Simulation summary

amorphous SiO2 surface with an OH density of 4.1 nm⁻², reaction [C2H2N3]* + Ru(EtCp)2 → EtCp* + [C2H2N3]Ru(EtCp) (Ru(EtCp)2 = bis(ethylcyclopentadienyl)ruthenium) at a full inhibitor layer of 1,2,4-triazole (bound by triazole + OH* → C2H2N3* + H2O; 3.4 per nm²), 1.45 nm² supercell, gas pressure 10 Pa / transition-state theory on r2SCAN+rVV10 (remark: not checked against measurements; a higher saddle may lie on the way; from a constrained structure, not a true saddle; one patch of a glass that a learned potential made; the slab has a lower form; with estimated vibrations) / Arrhenius activation energy of the reaction from the adsorbed state at 250 °C 3.22 eV / log10 A (s⁻¹), reaction from the adsorbed state, 250 °C 11.1 / base-10 logarithm of the unimolecular rate constant from the adsorbed state in s⁻¹ at 250 °C -19.9 / log10 of the reactive sticking probability at 250 °C -31.6
bare Ru(0001), reaction Ru(EtCp)(dmpd) → C14H19Ru* + H* (by C-H scission; Ru(EtCp)(dmpd) = (2,4-dimethylpentadienyl)(ethylcyclopentadienyl)ruthenium) at a full inhibitor layer of pyridine (bound by pyridine → pyridine*; 2.5 per nm²), less one molecule per cell,, 1.57 nm² cell, gas at 10 Pa / transition-state theory on optB88-vdW//r2SCAN+rVV10 (remark: not checked against measurements; an unconfirmed saddle; with estimated vibrations) / Arrhenius activation energy of the reaction from the adsorbed state at 250 °C 0.37 eV / base-10 logarithm of the unimolecular rate constant from the adsorbed state in s⁻¹ at 250 °C 9.5 / log10(k_−1/s⁻¹) for the reverse step at 250 °C 6.2 / log10 of the reactive sticking probability at 250 °C 0.0
amorphous Si3N4 surface with 4.3 NH2 nm⁻² and 4.3 NH nm⁻², reaction [CH3O3S]* + Ru(tmm)(CO)3 → [CH3O3S]Ru(tmm)(CO)2* + CO (Ru(tmm)(CO)3 = tricarbonyl(trimethylenemethane)ruthenium) at a full inhibitor layer of methanesulfonic acid (bound by MeSO3H + NH2* → CH3SO3* + NH3; 3.4 per nm²), less one molecule per cell,, 1.16 nm² supercell, gas pressure 10 Pa / transition-state theory on HSE06-D3(BJ)//r2SCAN+rVV10 (remark: not checked against measurements; an unconfirmed saddle; its edge-sharing tetrahedra may be unusually reactive; one patch of a glass that a learned potential made; the slab has a lower form; with estimated vibrations) / Arrhenius activation energy of the reaction from the adsorbed state at 250 °C 1.92 eV / base-10 logarithm of the unimolecular rate constant from the adsorbed state in s⁻¹ at 250 °C -5.0 / log10(k_−1/s⁻¹) for the reverse step at 250 °C 7.4 / log10 of the reactive sticking probability at 250 °C -16.8
amorphous Al2O3 surface with an OH density of 7.2 nm⁻², reaction [C2H3O2]* + Mo(cht)(CO)3 → [C2H3O2]Mo(cht)(CO)2* + CO (Mo(cht)(CO)3 = tricarbonyl(cycloheptatriene)molybdenum) at a full inhibitor layer of acetic acid (bound by AcOH + OH* → C2H3O2* + H2O; 5.4 per nm²), 1.11 nm² supercell, gas pressure 10 Pa / transition-state theory on rev-vdW-DF2//r2SCAN+rVV10 (remark: not checked against measurements; an unconfirmed saddle; one patch of a glass that a learned potential made; the reference layer relaxed to a lower form; the slab has a lower form; with estimated vibrations) / Arrhenius activation energy of the reaction from the adsorbed state at 250 °C 1.63 eV / base-10 logarithm of the unimolecular rate constant from the adsorbed state in s⁻¹ at 250 °C -2.4 / log10(k_−1/s⁻¹) for the reverse step at 250 °C 8.5 / log10 of the reactive sticking probability at 250 °C -15.7
bare W(110), reaction MoF6 → MoF5* + F* at a full inhibitor layer of pyridine (bound by pyridine → C5H4N* + ½ H2; 4.7 per nm²), less one molecule per cell,, 1.48 nm² cell, gas at 10 Pa / transition-state theory on rev-vdW-DF2//r2SCAN+rVV10 (remark: not checked against measurements; from a constrained structure, not a true saddle; the adsorbed precursor is ionized, so this holds only at about one per cell; the inhibitors move aside, over an unknown barrier; the rate leaves out the wait in a deeper state, so may be far too fast; the top may be a constrained point on the way into the layer; with estimated vibrations) / Arrhenius activation energy of the reaction from the adsorbed state at 400 °C 0.20 eV / base-10 logarithm of the unimolecular rate constant from the adsorbed state in s⁻¹ at 400 °C 10.7
bare Cu(100), reaction HfCl4 → HfCl3* + Cl* at a full inhibitor layer of (dimethylamino)trimethylsilane (bound by SiMe3(NMe2) → SiC5H14N* + ½ H2; 2.0 per nm²), 1.01 nm² cell, gas at 10 Pa / transition-state theory on rev-vdW-DF2//r2SCAN+rVV10 (remark: not checked against measurements; from a constrained structure, not a true saddle; the inhibitors move aside, over an unknown barrier; the top may be a constrained point on the way into the layer; with estimated vibrations) / Arrhenius activation energy of the reaction from the adsorbed state at 250 °C 1.09 eV / base-10 logarithm of the unimolecular rate constant from the adsorbed state in s⁻¹ at 250 °C 3.0 / log10(k_−1/s⁻¹) for the reverse step at 250 °C 3.5 / base-10 logarithm of the per-site forward rate in s⁻¹ at 250 °C, assuming no reverse reaction -2.7
bare Mo(110) surface, reaction HfCl4 → HfCl3* + Cl* at a full inhibitor layer of butanal (bound by butanal → C4H7O* + ½ H2; 5.9 per nm²), 1.54 nm² supercell, gas pressure 10 Pa / transition-state theory on rev-vdW-DF2//r2SCAN+rVV10 (remark: not checked against measurements; from a constrained structure, not a true saddle; includes a rearrangement of the surface; the top may be a constrained point on the way into the layer; with estimated vibrations) / Arrhenius activation energy of the reaction from the adsorbed state at 250 °C 0.99 eV / base-10 logarithm of the unimolecular rate constant from the adsorbed state in s⁻¹ at 250 °C 3.3 / base-10 logarithm of the per-site forward rate in s⁻¹ at 250 °C, assuming no reverse reaction -6.1